Computed values

When tricarbonyl(2,3-dimethylbutadiene)ruthenium adsorbed on a full inhibitor layer of (dimethylamino)trimethylsilane (bound by SiMe3(NMe2) + H* → SiC3H9* + C2H7N; 2.8 per nm²), less one molecule per cell, on amorphous SiO2 with 4.1 OH/nm² (1.45 nm² cell, gas at 10 Pa) is calculated with transition-state theory on optB88-vdW//r²SCAN+rVV10 (remark: not checked against measurements; one patch of a glass that a learned potential made; the slab has a lower form; with estimated vibrations), the lg θ_eq for molecular adsorption at 250 °C, with no reactions considered is -7.1.